1. InAl5As3P3 in P3m1, trigonal: PET-OMAD-S (machine-learned potential) (remark: without LO-TO splitting) highest phonon wavenumber at q = 0 (without LO–TO splitting) 445 cm^-1
2. Na2SnMg2Te4 in C2/m, monoclinic: HSE06 (remark: without LO-TO splitting) highest phonon wavenumber at q = 0 (without LO–TO splitting) 302 cm^-1
3. RhIn2 in Cmc21, orthorhombic, +3% strain applied along the [001] axis: HSE06 (remark: without LO-TO splitting) highest phonon wavenumber at q = 0 (without LO–TO splitting) 222 cm^-1
4. CuSnAsTe in R3m, rhombohedral: PET-OMAD-S (machine-learned potential) (remark: without LO-TO splitting) highest phonon wavenumber at q = 0 (without LO–TO splitting) 228 cm^-1
5. CsAgSeF6 in P312, trigonal: r2SCAN (remark: without LO-TO splitting) highest phonon wavenumber at q = 0 (without LO–TO splitting) 517 cm^-1
6. RbCl2F in P4/mmm, tetragonal, -0.5% strain applied along the [100] axis: BEEF-vdW (remark: without LO-TO splitting) highest phonon wavenumber at q = 0 (without LO–TO splitting) 423 cm^-1
7. NiAg4Sn in C2/m, monoclinic, with the lattice vectors of PdAg4Sn: MACE-MPA-0 (machine-learned potential) (remark: without LO-TO splitting) highest phonon wavenumber at q = 0 (without LO–TO splitting) 146 cm^-1
8. MgWS4 in P2/c, monoclinic, -1.5% biaxial strain parallel to (100): r2SCAN (remark: without LO-TO splitting) highest phonon wavenumber at q = 0 (without LO–TO splitting) 460 cm^-1
9. L21 NbRu2Al, +1% biaxial strain parallel to (001): HSE06 (remark: without LO-TO splitting) highest phonon wavenumber at q = 0 (without LO–TO splitting) 312 cm^-1
10. Ca2PtGaO6 in R-3: MACE-MPA-0 (machine-learned potential) (remark: without LO-TO splitting) highest phonon wavenumber at q = 0 (without LO–TO splitting) 646 cm^-1
11. SrMg2InSn in I4mm, tetragonal, shear strain of +1.8% between the [110] and [001] directions: HSE06 (remark: without LO-TO splitting) highest phonon wavenumber at q = 0 (without LO–TO splitting) 233 cm^-1
12. Zr2MoCu in P4/mmm, tetragonal: r2SCAN (remark: without LO-TO splitting) highest phonon wavenumber at q = 0 (without LO–TO splitting) 228 cm^-1
13. La6Zr3O2 in I4/mmm, tetragonal: r2SCAN (remark: without LO-TO splitting) highest phonon wavenumber at q = 0 (without LO–TO splitting) 354 cm^-1
14. Nb2VC3 in P4/mmm, tetragonal: PET-OMat-S (machine-learned potential) (remark: without LO-TO splitting) highest phonon wavenumber at q = 0 (without LO–TO splitting) 728 cm^-1
15. BaEu4Y in P4/mmm: PBEsol (remark: without LO-TO splitting) highest phonon wavenumber at q = 0 (without LO–TO splitting) 109 cm^-1
16. Ba2Mg3Ge in R-3m, rhombohedral: HISS (remark: without LO-TO splitting) highest phonon wavenumber at q = 0 (without LO–TO splitting) 274 cm^-1
17. δ-Al3Ni2 in P-3m1, trigonal: HSE06 (remark: without LO-TO splitting) highest phonon wavenumber at q = 0 (without LO–TO splitting) 377 cm^-1
18. ScBrI2 in C2/m, monoclinic: r2SCAN+D3(BJ) (remark: without LO-TO splitting) highest phonon wavenumber at q = 0 (without LO–TO splitting) 263 cm^-1
19. LiNbO2 in P63/mmc, hexagonal, +2% biaxial strain parallel to (10-10): PET-OMat-S+D3(BJ) (machine-learned potential) (remark: without LO-TO splitting) highest phonon wavenumber at q = 0 (without LO–TO splitting) 680 cm^-1
20. Ba2LaRuO6 in R-3, rhombohedral, -0.75% biaxial strain parallel to (0001): HISS (remark: not the ground state; without LO-TO splitting) highest phonon wavenumber at q = 0 (without LO–TO splitting) 802 cm^-1
21. KLaHgBr6 in P312, at 1 GPa: SevenNet-0 (machine-learned potential) (remark: without LO-TO splitting) highest phonon wavenumber at q = 0 (without LO–TO splitting) 148 cm^-1
22. Pt2Si in I4/mmm: PBEsol (remark: without LO-TO splitting) highest phonon wavenumber at q = 0 (without LO–TO splitting) 341 cm^-1
23. Cd3MgS3Se in R3m, rhombohedral: PBEsol (remark: without LO-TO splitting) highest phonon wavenumber at q = 0 (without LO–TO splitting) 327 cm^-1
24. BaCa2Al in P4/mmm, tetragonal: PBEsol (remark: without LO-TO splitting) highest phonon wavenumber at q = 0 (without LO–TO splitting) 210 cm^-1
25. RbO2Cl in Cmcm, orthorhombic: r2SCAN+D4 (remark: without LO-TO splitting) highest phonon wavenumber at q = 0 (without LO–TO splitting) 830 cm^-1
26. InSnSb in P3m1, +0.75% uniaxial strain along [0001]: PBEsol (remark: without LO-TO splitting) highest phonon wavenumber at q = 0 (without LO–TO splitting) 122 cm^-1
27. K3HCl2 in P-3m1, trigonal, +0.75% strain applied along the [11-20] axis: r2SCAN (remark: without LO-TO splitting) highest phonon wavenumber at q = 0 (without LO–TO splitting) 628 cm^-1
28. SrPd2Sn2 in C2/m, monoclinic: MACE-MPA-0 (machine-learned potential) (remark: without LO-TO splitting) highest phonon wavenumber at q = 0 (without LO–TO splitting) 170 cm^-1
29. SnTiSiGeO7 in P1: HSE06 (remark: without LO-TO splitting) highest phonon wavenumber at q = 0 (without LO–TO splitting) 951 cm^-1
30. In2GaAl3Sb6 in P-4m2, tetragonal: PBEsol (remark: without LO-TO splitting) highest phonon wavenumber at q = 0 (without LO–TO splitting) 320 cm^-1
31. Na2LaO6I in R-3, rhombohedral: r2SCAN (remark: without LO-TO splitting) highest phonon wavenumber at q = 0 (without LO–TO splitting) 752 cm^-1
32. Cs2MgH4 in I4/mmm, tetragonal, +1.6% strain applied along the [100] axis: PBEsol (remark: without LO-TO splitting) highest phonon wavenumber at q = 0 (without LO–TO splitting) 1034 cm^-1